Simulation summary

We ran G0W0@r²SCAN on LiScGeS4 (P4122) and found that its theoretical excess of the least direct gap over the band gap by G0W0, before the exciton is 0.03 eV.